Formula; Space group; System; Theory; Remark; Result
amorphous InZnO_x (In/Zn = 1/2); -; "O atom (bonded to 4 Zn; to 1 In and 2 Zn without the defect; 2.80 Å from the defect) at interstitial H (charge -1; as a hydroxyl; nearest metals Zn at 2.2 Å, Zn at 2.4 Å, Zn at 2.5 Å, In at 2.7 Å and In at 2.7 Å)"; LAK on r2SCAN geometries; "such values missed their lab check; a learned potential made the glass; metals trap two of the electrons, and in HSE06 such forms are almost never as stable as charge +1; includes a lasting rearrangement of the glass"; quadrupole coupling C_Q of ¹⁷O 2.44 MHz
Sn_3 on one layer of hexagonal BN (h-BN); -; lowest-energy 3D or upright configuration; r2SCAN+rVV10; -; "shortest Sn-Sn distance within the cluster 2.83 Å; shortest distance to a surface B atom 3.58 Å; net Bader charge on the cluster 0.05 e; net Hirshfeld spin moment on the cluster 1.9 μB; adhesion energy against the free cluster frozen in this shape (positive if bound) 0.37 eV"
an intermediate of the gas-phase protolysis Ru(CH3)Cp(CO)2 + CH3OH → Ru(CH3O)Cp(CO)2 + CH4; -; singlet, in which the incoming O or N is bound to a CO's carbon; r2SCAN-D4//ωB97X-D3(BJ); not checked against measurements; enthalpy at 298 K relative to the separated reactants 44.7 kJ/mol
cleavage of CH3CH2OH* into CH3CH2O* and H* on the (0001) face of ruthenium predosed with 3.1 Me-amd per square nanometre; -; 1.59 nm² cell, Me-amd: N,N'-dimethylacetamidinate; harmonic transition-state theory on r2SCAN+rVV10//rev-vdW-DF2; the same calculation in rev-vdW-DF2 missed its lab check on clean surfaces' barriers; "log10 of the forward rate constant in s⁻¹ (200 °C) 7.0; log10 of the forward rate constant in s⁻¹ (300 °C) 7.8; log10 of the forward rate constant in s⁻¹ (400 °C) 8.4; log10 of the backward rate constant in s⁻¹ (300 °C, per site at unit coverages) 5.1"
monoclinic ZrO2; -; tungsten interstitial defect; DFT-HSE06; "a lower state may be missing; a further charge may be stable; this method missed its lab check"; lowest stable charge -2 e
Ir(111) slab with a p(2×2) array of O adatoms in threefold fcc positions (¼ monolayer); -; C atom (bonded to H and C, and to O of the surface) of intact adsorbed C2H2, surface concentration Γ = 0.98 nm⁻²; PBEsol ΔSCF on r2SCAN+rVV10 geometries; "not checked against measurements; a bond of the surface opens"; core-level C 1s binding-energy shift (relative to C bonded to H and C in gaseous C2H2, after adding the adsorbate-free surface's work function) -0.64 eV
a-SiO2 with 4.1 F/nm²; -; "etch step (*O)SiF3 + Cl(g) → *O• + SiClF3(g) (Cl• breaking the last Si-O back bond, from the Si side; once the site has reacted with 2 HF), site with one Si atom initially bonded to three F (1.56, 1.57, 1.57 Å) and one O (1.60 Å), 1.45 nm² surface cell"; transition-state theory on rev-vdW-DF2//r2SCAN+rVV10; "r2SCAN+rVV10 missed its lab check on barriers; one patch of a glass that a learned potential made; one site of one small amorphous model; semilocal DFT tends to lower or remove radicals' barriers; the products lie above the transition state; the surface is metastable, as it has a lower form"; "log10 of the rate constant of crossing the barrier in s⁻¹ (from the adsorbed state, 25 °C) -9.5; log10 of the rate constant of crossing the barrier in s⁻¹ (from the adsorbed state, 250 °C) -0.2; log10 of the rate constant of crossing the barrier in s⁻¹ (from the adsorbed state, 600 °C) 4.8"
ZnInGaO4; #160; iron replacing indium, ordered model, q = +1, spin moment 4 μB, without phonon-carrier scattering, n_def = 1×10²⁰ cm⁻³; PBEsol (partly with r2SCAN force constants) + T-matrix and Boltzmann transport; "the same calculation in r2SCAN missed its lab check on dopants that give free carriers; leaves out scattering by the defect's spin or reorientation; the change in the bonds probably reaches beyond the atoms calculated; the real, disordered material conducts heat much less well"; "mean phonon-defect scattering rate from the mass change alone (0.5 THz) 0.0045 ns⁻¹; mean phonon-defect scattering rate from the mass change alone (1 THz) 0.069 ns⁻¹; mean phonon-defect scattering rate from the mass change alone (1.5 THz) 0.35 ns⁻¹; mean phonon-defect scattering rate from the mass change alone (2 THz) 0.82 ns⁻¹; mean phonon-defect scattering rate from the mass change alone (3 THz) 10 ns⁻¹; mean phonon-defect scattering rate from the mass change alone (4 THz) 17 ns⁻¹"
HfZrO4; #7; rhodium replacing hafnium, μ_tot(q = -2) = 1 μB, μ_tot(q = -3) = 0 μB, q = -2 in a metastable atomic configuration; DD-r2SCAN; -; "transition level above valence band (-2/-3) 4.12 eV; transition level below conduction band (-2/-3) 2.21 eV"
gaseous NbI2; -; name: niobium diiodide; G0W0@ωB97X-D3(BJ)//ωB97X-D3(BJ); not checked against measurements; "binding energy of occupied level 1 (counted from the highest, with levels of like energy grouped) 8.4 eV; binding energy of occupied level 2 (counted from the highest, with levels of like energy grouped) 8.5 eV; binding energy of occupied level 3 (counted from the highest, with levels of like energy grouped) 10.1 eV; binding energy of occupied level 4 (counted from the highest, with levels of like energy grouped) 10.4 eV; binding energy of occupied level 5 (counted from the highest, with levels of like energy grouped) 10.6 eV; binding energy of occupied level 6 (counted from the highest, with levels of like energy grouped) 11.9 eV"
decomposition of chemisorbed or physisorbed CH3C(CH2)CH3 to surface-bound CH3C(CH2)CH2 and H on Hf/N-terminated HfN(100); -; -; harmonic transition-state theory on RPBE//rev-vdW-DF2; -; "log10 of the forward rate constant in s⁻¹ (200 °C) 2.6; log10 of the forward rate constant in s⁻¹ (300 °C) 4.3; log10 of the forward rate constant in s⁻¹ (400 °C) 5.6; log10 of the backward rate constant in s⁻¹ (300 °C, per site at unit coverages) -1.7; log10 of the reaction probability per collision from the gas (300 °C) -12.3"
hydroxylated (111) surface of bixbyite-type In2O3, bearing 3.4 bridging OH groups per square nanometre; -; "reaction O-InMe2* + O → O-InOMe* + Me (ligand's substitution by a radical; following O-H* + InMe3 → O-InMe2* + CH4; the grafted In is bonded to one O and one OH of the surface), A = 1.78 nm² per surface cell"; r2SCAN+rVV10; "not checked against measurements; no saddle was found"; "activation barrier (from the start of the path) 0.00 eV; overall barrier (largest rise from any state to a later one, desorption included) 0.35 eV"